Calculated properties

Formula, Symmetry, System, Functional, Remark, Result, measured
NbPt2SSe5, Cm, -, MGGAC, -, density of states within about 0.2 eV of the Fermi energy 0.397 states/eV per atom, -
SrPd3B, Imma, on the lattice of SrNi3B, r²SCAN, -, density of states within about 0.2 eV of the Fermi energy 0.264 states/eV per atom, -
potassium mercury chloride KHgCl3, Pm-3m, -, GGA-PBEsol, -, density of states within about 0.2 eV of the Fermi energy 0.133 states/eV per atom; arithmetic mean of the Voigt and Reuss shear moduli 9.58 GPa; Hill Young's modulus EH 26.30 GPa; C11 55.00 GPa; C12 24.10 GPa; C44 6.89 GPa, -
niobium vanadium arsenide NbV2As, Cmcm, -, GGA-PBEsol, -, density of states within about 0.2 eV of the Fermi energy 0.718 states/eV per atom, -
Ir2Ni2GeSi, P4mm, -, GGA-PBEsol, -, density of states within about 0.2 eV of the Fermi energy 0.857 states/eV per atom; arithmetic mean of the Voigt and Reuss shear moduli 59.80 GPa; Hill Young's modulus EH 166.1 GPa; C11 298.5 GPa; C12 220.0 GPa; C13 204.8 GPa, -
Ca2Pt2Ga, Immm, -, HISS+SOC, -, density of states within about 0.2 eV of the Fermi energy 0.295 states/eV per atom, -
PtCuGaZn, F-43m, on the lattice of PtCuGaAl, r²SCAN, -, density of states within about 0.2 eV of the Fermi energy 0.266 states/eV per atom; average Fermi velocity 11.90 10⁵ m/s, -
Hg2SnS2Te, I4/mmm, at 3 GPa, EV93, -, density of states within about 0.2 eV of the Fermi energy 0.270 states/eV per atom, -
Cd2SnZnO4, P2/m, at 16 GPa, TPSS, -, density of states within about 0.2 eV of the Fermi energy 0.103 states/eV per atom, -
RePt3O6, Cmmm, on the lattice of MnPt3O6, PBEsol+U, -, density of states within about 0.2 eV of the Fermi energy 0.546 states/eV per atom, -
Fe-Co compound FeCo8, I4/mmm, "under uniaxial strain of +2% in the [110] direction, other dimensions fixed", GGA-PBEsol, -, density of states within about 0.2 eV of the Fermi energy 1.059 states/eV per atom; DOS spin polarization near EF -70.09 %; highest spin moment of any atom 2.612 Bohr magnetons; strain energy per atom 4.331 meV atom⁻¹; uniaxial normal stress (compression negative) 6.167 GPa, -
Ru-Ni-Cu compound RuNi3Cu4, Cmm2, +2.25% [010]/[100] shear strain, GGA-PBEsol, -, density of states within about 0.2 eV of the Fermi energy 1.216 states/eV per atom; DOS spin polarization near EF -28.29 %; highest spin moment of any atom 0.324 Bohr magnetons; strain energy per atom 2.279 meV atom⁻¹; shearing stress (τ) 2.862 GPa, -
Sn5Se4, I4/m, -, r²SCAN, -, density of states within about 0.2 eV of the Fermi energy 0.463 states/eV per atom, -
lithium ytterbium silver antimonide LiYbAg2Sb2, P-3m1, under biaxial strain of +3% in the (0001) plane, r2SCAN+SOC, "doubtful: the average over energy may be far from the value at the Fermi level itself, and can even change the other way", density of states within about 0.2 eV of the Fermi energy 1.739 states/eV per atom, -
KRuF2Cl2, P4/mmm, -, r²SCAN, -, density of states within about 0.2 eV of the Fermi energy 0.467 states/eV per atom; DOS spin polarization near EF -94.84 %; highest spin moment of any atom 0.835 Bohr magnetons, -
TiIr, Pm-3m, -, vdW-DF3-opt1, -, density of states within about 0.2 eV of the Fermi energy 1.541 states/eV per atom; average Fermi velocity 3.480 10⁵ m/s, -
Au-Cu-Sn compound Au2CuSn4, C2/m, 1 GPa, GGA-PBEsol, -, density of states within about 0.2 eV of the Fermi energy 0.326 states/eV per atom, -
Ti4PdCu, P4/mmm, -, BLYP, -, density of states within about 0.2 eV of the Fermi energy 0.593 states/eV per atom, -
Ti-Nb-Mo compound TiNb2Mo3, Cmmm, "+1.5% biaxial strain in (010), no Poisson relaxation", r²SCAN, -, density of states within about 0.2 eV of the Fermi energy 1.099 states/eV per atom; strain energy per atom 9.065 meV atom⁻¹; direction-averaged in-plane stress σip (positive for tension) 6.128 GPa, -
La-Zn-In compound La4Zn2In, R-3m, -, r²SCAN, -, density of states within about 0.2 eV of the Fermi energy 1.024 states/eV per atom; arithmetic mean of the Voigt and Reuss shear moduli 9.53 GPa; Hill Young's modulus EH 26.37 GPa; C11 57.16 GPa; C12 40.48 GPa; C13 16.07 GPa, -
HfZrIr2Co2In2, P-4m2, -, LDA, -, density of states within about 0.2 eV of the Fermi energy 0.632 states/eV per atom; DOS spin polarization near EF 3.10 %; highest spin moment of any atom 0.773 Bohr magnetons, -
Mn-Fe-Pt-Co compound Mn2Fe3Pt2Co, Pmm2, -, HISS, doubtful: the cell isn't fully relaxed, density of states within about 0.2 eV of the Fermi energy 0.188 states/eV per atom; DOS spin polarization near EF 29.77 %; highest spin moment of any atom 4.303 Bohr magnetons, -
ZrPtSe2Te2, Cm, -, r2SCAN+rVV10, -, density of states within about 0.2 eV of the Fermi energy 0.170 states/eV per atom, -
tantalum selenide Ta2Se3, P21/m, under biaxial strain of +0.75% in the (100) plane, HISS, -, density of states within about 0.2 eV of the Fermi energy 0.230 states/eV per atom; strain energy per atom 1.488 meV atom⁻¹; direction-averaged in-plane stress σip (positive for tension) 1.512 GPa, -
iridium oxide IrO2, R-3m, -, LDA, -, density of states within about 0.2 eV of the Fermi energy 0.849 states/eV per atom; average Fermi velocity 2.405 10⁵ m/s, -
Mn3Ir, Pm-3m, -, LDA, -, density of states within about 0.2 eV of the Fermi energy 1.401 states/eV per atom; average Fermi velocity 3.334 10⁵ m/s; highest spin moment of any atom 0.000 Bohr magnetons, "ordered moment 2.6 μB (L12 (AuCu3 type), for Mn)"
Co-Pt-Ru-Al compound CoPtRu2Al4, P4mm, using the CoPtNi2Al4 cell parameters, HSE, -, density of states within about 0.2 eV of the Fermi energy 0.279 states/eV per atom, -
Ir3CuN, Pm-3m, -, TASK, -, density of states within about 0.2 eV of the Fermi energy 0.585 states/eV per atom, -
tetragonal SrCuO2, -, "-3.6% biaxial strain in (100), no Poisson relaxation", HSE, -, density of states within about 0.2 eV of the Fermi energy 0.136 states/eV per atom; strain energy per atom 30.31 meV atom⁻¹; direction-averaged in-plane stress σip (positive for tension) -11.41 GPa, -
titanium cobalt platinum silicide Ti3CoPt2Si3, P3m1, -, LDA, "doubtful: the average over energy may be far from the value at the Fermi level itself, and can even change the other way", density of states within about 0.2 eV of the Fermi energy 0.557 states/eV per atom, -
Rh-Ag compound Rh3Ag2, R-3m, -, r²SCAN, -, density of states within about 0.2 eV of the Fermi energy 1.120 states/eV per atom, -
Ba-Y-Cu-Ga compound BaYCu2Ga2, P-3m1, -1.2% uniaxial strain parallel to [1-100], GGA-PBEsol, -, density of states within about 0.2 eV of the Fermi energy 0.723 states/eV per atom; strain energy per atom 0.711 meV atom⁻¹; uniaxial normal stress (compression negative) -0.894 GPa, -